Computed values

| formula | symmetry | case | theory | remark | result |
|---|---|---|---|---|---|
| gaseous SnCl2(NH2)2 | - | name: diamidodichlorotin | ωB97M-V//ωB97X-D3(BJ) | - | weight of Sn-centered 5s orbitals in the relaxed anion's excess-electron orbital 28 %; weight of Cl-centered 3p orbitals in the relaxed anion's excess-electron orbital 23 %; weight of Sn-centered 5p orbitals in the relaxed anion's excess-electron orbital 23 %; weight of N-centered 2p orbitals in the relaxed anion's excess-electron orbital 21 %; fraction of the relaxed anion's excess-electron orbital outside the occupied free-atom shells 5 %; rms radius of the anion orbital holding the extra electron after geometry relaxation 2.2 Å |
| antipolar orthorhombic (Pbca) Hf<sub>0.5</sub>Zr<sub>0.5</sub>O<sub>2</sub> doped with 6.25 cat.% Sc, charge-compensated by oxygen vacancies on 1.56% of the O sites | - | in-plane lattice fixed to the polar phase's (001) plane at -2% biaxial strain, most stable orientation of this phase, one Hf<sub>15</sub>Zr<sub>15</sub>Sc<sub>2</sub>O<sub>63</sub> special quasirandom structure | HSE06 on r2SCAN+rVV10 geometries | not checked against measurements | calculated band gap E<sub>g</sub> (counting any defect levels) 5.15 eV |
| bare Rh(111) | - | reaction Me* + H* → CH4 (ligand's removal by adsorbed hydrogen; following CH4 → Me* + H*), 0.99 nm² cell | RPBE//r2SCAN+rVV10 | not checked against measurements; its electronic state is in doubt; r2SCAN+rVV10's magnetism here may be an artefact; the reference surface isn't in its lowest form | barrier height 0.38 eV; reverse reaction barrier relative to the adsorbed product state 0.86 eV |
| surface reaction ZnBr<sub>2</sub>_ads → ZnBr_ads + Br_ads on single-crystal Mo(110) | - | - | optB88-vdW//rev-vdW-DF2 | the same calculation in rev-vdW-DF2 missed its lab check; no saddle, as the path falls straight to the products; a reactant or product has no intact minimum | apparent activation energy along the proposed path, relative to the reactant in the gas phase -2.76 eV |
| In-Ga-Zn oxide (amorphous, 5:1:6 metal atomic ratio) | - | In atom (bonded to 6 O; 2.70 Å from the defect) at interstitial H (charge +1; as a hydroxyl; nearest metals Zn at 2.4 Å, Zn at 2.6 Å, In at 2.7 Å, In at 2.9 Å and Zn at 3.0 Å) | r²SCAN | not checked against measurements; a learned potential made the glass; without the cell's charged background, about 0.2 eV higher per unit of positive charge; with the core hole its sign may differ | initial-state ΔBE(In 1s) vs. the In mean in the defect-free film 0.10 eV; change in the atom's initial-state In 1s binding energy on introducing the defect 0.38 eV |
| 2H-WS<sub>2</sub> | P6<sub>3</sub>/mmc, #194 | C<sub>S</sub>, 2H polytype, at the measured lattice, charge 0, C3v symmetry, atom: the defect's C, with 3 W as neighbours | r²SCAN | - | Einstein frequency along the stiffest axis (all other atoms fixed) 652 cm⁻¹; second-highest vibrational wavenumber from the single-atom partial Hessian (all other atoms frozen) 645 cm⁻¹; single-atom vibrational frequency in the softest direction with all other atoms frozen 624 cm⁻¹ |
| surface reaction MoF<sub>6</sub>(ads) + SiH<sub>3</sub>(ads) → MoF<sub>5</sub>(ads) + SiH<sub>3</sub>F(ads) on Si-terminated Mo<sub>3</sub>Si(110) | - | - | harmonic transition-state theory on RPBE//rev-vdW-DF2 | DFT didn't follow the whole path; further bonds break past the saddle | log10 of the forward rate coefficient in s⁻¹ per surface site at 200 °C, for unit coverages of the reactants -0.2; log10 of the forward rate coefficient in s⁻¹ per surface site at 300 °C, for unit coverages of the reactants 1.8; log10 of the forward rate coefficient in s⁻¹ per surface site at 400 °C, for unit coverages of the reactants 3.2; log10 of the reverse rate coefficient in s⁻¹ per surface site at 300 °C, for unit coverages of the reacting species -5.0 |
| ZrRu2 | P63/mmc | r2SCAN structure | r²SCAN | - | Sharvin conductance per unit area through the (0001) plane 0.563 ×10¹⁵ S/m²; Sharvin conductance per unit area through the (10-10) plane 0.452 ×10¹⁵ S/m²; Sharvin conductance per unit area through the (11-20) plane 0.458 ×10¹⁵ S/m²; Sharvin conductance per unit area through the (10-11) plane 0.503 ×10¹⁵ S/m² |
| hexagonal GaN | - | Ge<sub>N</sub>, minimum-energy configuration at every charge state | DD-r2SCAN | not checked against measurements | algebraically smallest eigenvalue of P<sub>ij</sub>, the elastic dipole tensor, in the +1 charge state with E<sub>F</sub> at the valence-band edge (positive if the crystal expands) 20.5 eV; intermediate principal double-force moment of the defect (elastic dipole, positive = expansive), charge +1, Fermi level at the top of the valence band 20.5 eV; largest elastic dipole eigenvalue at charge +1, Fermi energy at the valence-band maximum (positive if the lattice expands) 27.6 eV |
| amorphous Al<sub>2</sub>O<sub>3</sub> film surface with an areal OH density of 7.2/nm² | - | MoO2Cl2 adsorbed on a full inhibitor layer of hexafluoroacetylacetone (enol) (bound by Hhfac + OH* → C5HO2F6* + H2O; 2.7 per nm²), less one molecule per cell,, 1.11 nm² supercell | r2SCAN+rVV10 | one patch of a glass that a learned potential made; the slab has a lower form | d(O_ads–Al_surf), shortest 2.09 Å; z(Mo, precursor) − z(top heavy atom, undisturbed layer) -2.2 Å; Bader charge of the adsorbate 0.02 e |
| amorphous HfO<sub>2</sub> film surface with an areal OH density of 6.7/nm² | - | reaction O-H* + HfCp2Cl2 → O-Hf(C5H5)2Cl* + HCl (HfCp2Cl2 = dichlorobis(cyclopentadienyl)hafnium) at a full inhibitor layer of acetic acid (bound by AcOH + OH* → C2H3O2* + H2O; 6.7 per nm²), less one molecule per cell,, 1.19 nm² supercell | ωB97M-V//r2SCAN+rVV10 | not checked against measurements; a lower path may exist; a surface atom is drawn up, over an unknown barrier; an unconfirmed saddle; one patch of a glass that a learned potential made | E<sub>TS</sub> − E(separated reactants) 1.02 eV; E<sub>TS</sub> − E<sub>IS</sub>, with the adsorbed state as initial state (IS) 1.90 eV; inhibitor-induced shift in transition-state energy (inhibited minus uninhibited surface, each at its best site) 1.64 eV |
| gaseous Sn(OtBu)4 | - | name: tetrakis(tert-butoxo)tin | ωB97X-D3(BJ) | - | zero-point vibrational energy (ZPVE) 13.785 eV |
| polar orthorhombic (Pca21) ZrO<sub>2</sub> with Mn on 9.38% of the cation sites and compensating vacancies on 4.69% of the O sites | - | σ = 0, Zr<sub>29</sub>Mn<sub>3</sub>O<sub>61</sub> SQS (one configuration), homogeneous P reversal through P4_2/nmc | HSE06 on r2SCAN+rVV10 geometries | a more distorted form of the stress-free polar phase is lower; an electronic state is unsure; the tetragonal structure is no minimum here, so the path may pass by others | calculated band gap E<sub>g</sub> (at the transition state) 3.27 eV |
| an isolated pair of neutral Sc and Re atoms | - | lowest electronic state found, relative to the separate atoms | scalar-relativistic MP2 | not checked against measurements | interaction energy at a separation of 0.4 Å 4068.6 eV; interaction energy at a separation of 0.45 Å 2843.3 eV; interaction energy at a separation of 0.5 Å 2037.7 eV; interaction energy at a separation of 0.6 Å 1117.2 eV; interaction energy at a separation of 0.7 Å 638.7 eV; interaction energy at a separation of 0.8 Å 367.5 eV |
| oxygen vacancy in amorphous InGaZnO<sub>4</sub> (cooling rate 3 K/ps) | - | 168-atom model no. 1, E<sub>F</sub> = E<sub>CBM</sub>, chemical potential from ½O<sub>2</sub> | HSE06 (relaxed in HSE06) | a learned potential made the glass; not checked against measurements; the highest saddle's energy is only estimated | E<sub>form</sub>,min + E<sub>mig</sub> (long-range), charge +2 3.75 eV |
| a free-standing (001) film of 6 cation layers cut from monoclinic (P21/c) Hf0.5Zr0.5O2 | - | Hf and Zr in alternate planes, with 2 × (O replaced by NH) on each face per 27 Å² cell | r2SCAN+rVV10 | not checked against measurements; sensitive to the arrangement of H | distance between cation planes 1 and 2, counting from the side with the higher vacuum potential 2.548 Å; distance between cation planes 2 and 3, counting from the side with the higher vacuum potential 2.635 Å; distance between cation planes 3 and 4, counting from the side with the higher vacuum potential 2.631 Å; distance between cation planes 4 and 5, counting from the side with the higher vacuum potential 2.628 Å; distance between cation planes 5 and 6, counting from the side with the higher vacuum potential 2.538 Å |
| amorphous Ga-Zn-O with Ga:Zn = 1:1 | - | O atom (bonded to 2 Ga and 1 Zn; 3.18 Å from the defect) at an O vacancy holding one H (charge +1; as H on metal; the missing O was bonded to 3 Ga; nearest metals Ga at 1.7 Å, Ga at 2.0 Å, Ga at 2.7 Å, Zn at 3.2 Å and Zn at 3.2 Å) | LAK on r2SCAN geometries | such values missed their lab check; a learned potential made the glass | oxygen-17 quadrupolar coupling C_Q 4.34 MHz |
| La-substituted wurtzite ZnO (cation-site fraction 8.33%) with compensating cation vacancies (cation-site fraction 4.17%) | - | no applied stress, one SQS realization with cell contents Zn<sub>42</sub>La<sub>4</sub>O<sub>48</sub> | HSE06 | not checked against measurements | longitudinal sound velocity v<sub>33</sub>^D 6.10 km/s |
| (110) ZnF<sub>2</sub> surface | - | ligand transfer F* + SiCl2(CH3)2 → Cl* + SiFCl(CH3)2, which hands Cl to a top Zn atom (originally bonded to 5 F), 1.65 nm² surface cell | r2SCAN+rVV10 | - | new Cl–Zn bond length in the product 2.55 Å |
| bilayer of a-Al<sub>2</sub>O<sub>3</sub> on top of a-InGaZn<sub>4</sub>O<sub>7</sub> | - | O atom (bonded to 1 Ga at 1.88 Å, 2 Zn at 1.99 to 2.13 Å and 1 Al at 2.04 Å; 2.9 Å from the defect's centre; 2.1 Å into the amorphous InGaZn4O7 from the interface) at N on O's site with added H (charge 0; 1.7 Å into the amorphous InGaZn4O7 from the interface) in a stack | r2SCAN ΔSCF on HSE06 geometries | atoms' shifts narrowly missed their lab check; one small model of the interface; a lower structure may be missing | O 1s CLS vs. mean BE inside defect-free a-InGaZn<sub>4</sub>O<sub>7</sub> 0.80 eV |
| Ru(CH<sub>2</sub>CHCH<sub>2</sub>)* + O* → Ru(CH<sub>2</sub>CCH<sub>2</sub>)* + OH* step on the (0001) surface of Ru | - | - | r2SCAN+rVV10//rev-vdW-DF2 | this method puts whole depositions too far uphill | energy of reaction with all species adsorbed separately 0.59 eV |
| c-BAs | - | zinc-on-boron substitution | HSE06 | a further charge may be stable; not checked against measurements | most positive stable charge state 0.00 e; q<sub>min</sub> (lowest stable charge state) -1 e |
| amorphous In-Ga oxide (In:Ga = 3:1) | - | Ga atom (neighbours O at 1.81, 1.84, 1.85 and 1.92 Å; nearest metal In at 3.09 Å; 2.06 Å from the defect) at an O vacancy (charge +2; the missing O was bonded to 1 In and 2 Ga; nearest metals Ga at 2.1 Å, In at 2.3 Å, Ga at 2.8 Å, In at 3.4 Å and Ga at 3.4 Å) | r²SCAN | not checked against measurements; a learned potential made the glass; includes a lasting rearrangement of the glass; without the cell's charged background, about 0.2 eV higher per unit of positive charge; with the core hole its sign may differ | initial-state ΔBE(Ga 1s) vs. the Ga mean in the defect-free film 0.38 eV; change in the atom's initial-state Ga 1s binding energy on introducing the defect 0.46 eV |
| bare copper(111) | - | tetrakis(dimethylamido)hafnium adsorbed on a full inhibitor layer of hexanethiol (bound by HexSH → C6H13S* + ½ H2; 6.1 per nm²), less one molecule per cell,, 1.48 nm² supercell | r2SCAN+rVV10 | not checked against measurements | adsorption energy for molecular (undissociated) adsorption, negative if favorable -0.57 eV |